1. aluminum (Al) (Fm-3m), freestanding [100]-oriented nanowire, 2.35 nm in diameter,, 109 atoms per period: r2SCAN meta-GGA g(EF), electronic density of states per atom at the Fermi level 0.408 states/(eV atom)
2. Sn on Ga's site near the interface of amorphous Al2O3 on amorphous InGa3Zn2O8, 2.2 Å into the amorphous InGa3Zn2O8 from interface 1: TASK (remark: one site in one model; shallow levels aren't counted) charge state stable throughout the band gap of amorphous InGa3Zn2O8 1 e
3. Ti(NH)* → TiN* + H* on the N/Ti-terminated TiN(100) surface: optB88-vdW//rev-vdW-DF2 (remark: the same calculation in rev-vdW-DF2 missed its lab check; the barrier may be too low, as DFT didn't follow the whole path) activation energy (Ea) relative to the adsorbed reactant state 0.77 eV
4. gaseous Os2(C5HF6N2)2(CO)6 in the saturated vapor over solid Os2(C5HF6N2)2(CO)6 (C5HF6N2 has SMILES FC(F)(F)c1cc(C(F)(F)F)[n-]n1), molecular solid crystallizing in P-421m, primitive cell containing 2 formula units: r2SCAN+rVV10//rev-vdW-DF2 (remark: the same calculation in rev-vdW-DF2 missed its lab check on differences between like compounds; melting and decomposition are ignored) amount fraction at the temperature at which the equilibrium vapour pressure is 1 Torr 1
5. orthorhombic nickel monosilicide (Pnma), interstitial F diffusion, path: the lowest for long-range travel along one line: RPBE (remark: a rival form or path lies close; not checked against measurements) migration volume ΔVm = ∂Em/∂P -2.4 Å³, dE_m/dε for in-plane biaxial strain, (001) plane (ε > 0 in tension) 14 meV/%, strain coefficient of the migration energy under uniaxial tension along [100] 18 meV/%
6. wurtzite zinc oxide (P63mc), complex of N on the O site and a H interstitial defect (N_O–H_i), charge 0, atom: O with 4 Zn at 1.97 to 1.99 Å, 2.8 Å from the defect: r2SCAN meta-GGA net Bader charge on O in the ground state -1.27 e, O Bader charge variation ΔQ with respect to the perfect lattice 0.00 e
7. Rh(111)/Pca2_1-Hf0.5Zr0.5O2(111)/Rh(111) junction in short circuit, abrupt monodomain MFM stack, ordered alloy of 6 cation layers, fcc Rh strained to the ferroelectric's lattice, P with respect to cubic fluorite, layers numbered from tail to head of P: r2SCAN+rVV10 (remark: not checked against measurements) cation–anion polar displacement along the film normal in cation plane 1 0.14 angstrom, cation–anion polar displacement along the film normal in cation plane 2 0.18 angstrom, cation–anion polar displacement along the film normal in cation plane 3 0.18 angstrom, cation–anion polar displacement along the film normal in cation plane 4 0.18 angstrom, cation–anion polar displacement along the film normal in cation plane 5 0.17 angstrom, cation–anion polar displacement along the film normal in cation plane 6 0.23 angstrom
8. added fluorine atom in amorphous Ta36Si14N50, in one cell, at the most stable site, with nearby atoms Ta 2.07, Ta 2.09, N 2.49 Å away: r2SCAN meta-GGA (remark: a learned potential made the glass) partial charge on fluorine from Bader analysis -0.75 e, approximate partial volume of F 4.5 Å³, maximum host-atom displacement (N atom) 0.22 angstrom